Computed values

Crystal & System & Method & Remark & Length of the hop over the barrier [Å] & Largest net move of an atom of the glass in the hop over the barrier [Å] & Barrier of that single hop from its shallower side (at coarser settings) [eV] & Barrier of that single hop from its deeper side (at coarser settings) [eV] \\
\hline
amorphous phase of SiO$_{2}$ & one CO2 molecule, at one cell's bottleneck, in a ring of 8 Si and 8 O atoms, centred 2.31 Å from the nearest atom of the undisturbed glass, closest contact C to O 2.62 Å & r2SCAN+rVV10 & a learned potential made the glass & 3.1 & 0.4 & 0.16 & 0.47 \\
amorphous phase of Al$_{2}$O$_{3}$ & one H2 molecule, at one cell's bottleneck, in a ring of 6 Al and 6 O atoms, centred 1.62 Å from the nearest atom of the undisturbed glass, closest contact H to Al 1.91 Å & r2SCAN+rVV10 & a learned potential made the glass & 4.7 & 0.2 & 0.37 & 2.03 \\
carbon-doped oxide (SiCOH) with two CH3 for every three Si (amorphous Si$_{27}$C$_{18}$O$_{45}$H$_{54}$ model) & one Cl2 molecule, at one cell's bottleneck, centred 1.96 Å from the nearest atom of the undisturbed glass, closest contact Cl to H 2.62 Å & r2SCAN+rVV10 & the glass is a bond-switching model; for the intact gas, which may also react with the glass; a lower path may be missing & 4.8 & 2.2 & 0.05 & 0.63 \\
phosphosilicate glass with one P to eight Si (modelled as Si32P4O74) & one HF molecule, at one cell's bottleneck, in a ring of 7 Si, 2 P and 9 O atoms, centred 2.3 Å from the nearest atom of the undisturbed glass, closest contact H to O 1.70 Å & r2SCAN+rVV10 & the glass is a bond-switching model & 3.8 & 0.3 & 0.13 & 0.37 \\
amorphous phase of Si$_{4}$O$_{5}$N$_{2}$ & one Ne atom, at one cell's bottleneck, in a ring of 6 Si, 3 N and 3 O atoms, centred 2.05 Å from the nearest atom of the undisturbed glass, closest contact Ne to O 2.38 Å & r2SCAN+rVV10 & a learned potential made the glass; the top is approximate, as no saddle converged & 5.4 & 0.2 & 0.44 & 0.54 \\
methylated silica glass (SiCOH) with three Si atoms per methyl group (simulation cell Si$_{30}$C$_{10}$O$_{55}$H$_{30}$) & one NH3 molecule, at one cell's bottleneck, centred 1.25 Å from the nearest atom of the undisturbed glass, closest contact H to O 2.10 Å & r2SCAN+rVV10 & the glass is a bond-switching model; a lower path may be missing & 5.5 & 1.5 & 0.22 & 0.75 \\
hydrogenated amorphous silicon carbide (a-SiC:H, 42 at.% H, Si$_{40}$C$_{44}$H$_{60}$ cell) & one He atom, at one cell's bottleneck, centred 1.83 Å from the nearest atom of the undisturbed glass, closest contact He to H 1.92 Å & r2SCAN+rVV10 & the glass is a bond-switching model & 3.9 & 0.0 & 0.28 & 0.32 \\
amorphous phase of HfSiO$_{4}$ & one H2O molecule, at one cell's bottleneck, in a ring of 2 Hf, 5 Si and 7 O atoms, centred 1.46 Å from the nearest atom of the undisturbed glass, closest contact H to O 1.60 Å & r2SCAN+rVV10 & a learned potential made the glass; for the intact gas, which may also react with the glass; a lower path may be missing & 4.5 & 0.5 & 0.82 & 1.15 \\
amorphous SiOCN (hydrogen content 11 at.%, cell composition Si$_{40}$O$_{40}$N$_{18}$C$_{10}$H$_{14}$) & one Ar atom, at one cell's bottleneck, in a ring of 11 Si, 2 C, 2 N and 7 O atoms, centred 2.28 Å from the nearest atom of the undisturbed glass, closest contact Ar to H 2.42 Å & r2SCAN+rVV10 & the glass is a bond-switching model & 7.5 & 0.0 & 0.52 & 0.54 \\
OH-containing amorphous SiO$_{2}$ (OH/Si molar ratio 1/6, cell composition Si$_{36}$O$_{75}$H$_{6}$) & one CO molecule, at one cell's bottleneck, centred 2.35 Å from the nearest atom of the undisturbed glass, closest contact C to O 2.55 Å & r2SCAN+rVV10 & the glass is a bond-switching model; one of the path's saddles is unconfirmed, so the barrier may be too low & 2.5 & 1.0 & 0.17 & 0.40 \\
amorphous phase of AlN & one Kr atom, at one cell's bottleneck, centred 1.99 Å from the nearest atom of the undisturbed glass, closest contact Kr to Al 2.35 Å & r2SCAN+rVV10 & a learned potential made the glass; bonds of the glass change; a lower path may be missing & 1.1 & 1.0 & 0.25 & 0.43 \\
methylated silica glass (SiCOH) with equal numbers of methyl groups and Si atoms (simulation cell Si$_{22}$C$_{22}$O$_{33}$H$_{66}$) & one CO2 molecule, at one cell's bottleneck, centred 0.97 Å from the nearest atom of the undisturbed glass, closest contact O to H 2.51 Å & r2SCAN+rVV10 & the glass is a bond-switching model; a lower path may be missing & 5.3 & 2.2 & 0.12 & 0.36 \\